First-principles data

the cubic KTaO3 (110)/cubic HoNiSb (110) interface was studied in r2SCAN+rVV10, where its ideal work of separation equals 1.50 J m-2, its minimum interfacial distance equals 1.99 angstrom and its interfacial dipole energy equals -1.35 eV.

the hexagonal AlTi4N3 (0001)/cubic HoHg (111) interface was studied in r2SCAN+rVV10, where its ideal work of separation equals 3.07 J m-2, its minimum interfacial distance equals 2.86 angstrom and its ΔΦ (AlTi4N3 relative to HoHg) equals 0.955 eV.

Within r2SCAN+rVV10, the rhombohedral NaTmS2 (10-14)/tetragonal CuGaS2 (110) interface is found to have an ideal work of separation of 0.675 J m-2, a minimum interfacial distance of 2.36 angstrom and an interfacial dipole energy of -1.62 eV.

the orthorhombic K2Se3 (010)/rhombohedral NaHoS2 (10-14) interface was studied in r2SCAN+rVV10, where its ideal work of separation equals 0.480 J m-2, its minimum interfacial distance equals 3.01 angstrom and its interfacial dipole energy equals -1.22 eV.

Within r2SCAN+rVV10, the cubic TaIr3 (100)/rhombohedral RbNdS2 (10-14) interface (remark: this method failed a lab check: work of separation) is found to have an ideal work of separation of 1.59 J m-2.

Within r2SCAN+rVV10, the hexagonal LaCu2 (10-11)/rhombohedral Mo3Te4 (10-11) interface is found to have an ideal work of separation of 1.69 J m-2, a minimum interfacial distance of 2.68 angstrom and a ΔΦ (LaCu2 relative to Mo3Te4) of -2.26 eV.

Within r2SCAN+rVV10, the hexagonal Ti (10-10)/cubic MgO (100) interface (remark: this method failed a lab check: work of separation) is found to have an ideal work of separation of 1.77 J m-2.

the hexagonal WN (10-12)/cubic Co3O4 (100) interface was studied in r2SCAN+rVV10 (remark: this method failed a lab check: work of separation), where its ideal work of separation equals 5.07 J m-2.

Pm-3m NdHg(110) on P213 FeSi(110) was studied in r2SCAN+rVV10 (remark: this method failed a lab check: work of separation), where its ideal work of separation equals 2.80 J m-2.

F-43m ZnSe(110) on Fm-3m NaCl(110), fit 3 was studied in r2SCAN+rVV10, where its ideal work of separation equals 0.685 J m-2, its minimum interfacial distance equals 2.47 angstrom and its interfacial dipole energy equals 1.26 eV.

the monoclinic Ca3WO6 (10-1)/cubic Si (100) interface, fit 3 was studied in r2SCAN+rVV10, where its ideal work of separation equals 1.58 J m-2, its minimum interfacial distance equals 1.68 angstrom and its interfacial dipole energy equals -1.45 eV.

Within r2SCAN+rVV10, the rhombohedral GeTe (11-20)/cubic SrO (100) interface is found to have an ideal work of separation of 0.363 J m-2, a minimum interfacial distance of 3.47 angstrom and an interfacial dipole energy of 0.661 eV.

Re(0001) on MgWO4(010) (wolframite structure) was studied in r2SCAN+rVV10 (remark: this method failed a lab check: a work of adhesion's change between two substrates), where its ideal work of separation equals 1.07 J m-2, its Wad (capped at 2γ_metal) equals 1.07 J m-2 and its wetting angle equals 132 °.

Pbcn Mo2C(010) on Pm-3m LaPd3(110) was studied in r2SCAN+rVV10, where its ideal work of separation equals 3.46 J m-2 and its minimum interfacial distance equals 2.07 angstrom.

P21/m Ir4Si5(001) on R-3m LaSb5O12(10-11) was studied in r2SCAN+rVV10 (remark: this method failed a lab check: work of separation), where its ideal work of separation equals 2.67 J m-2.

Within r2SCAN+rVV10, P-3m1 Sb2Te(0001) on Fm-3m TiC(100) is found to have an ideal work of separation of 0.573 J m-2, a minimum interfacial distance of 2.31 angstrom and a ΔΦ (Sb2Te relative to TiC) of -0.396 eV.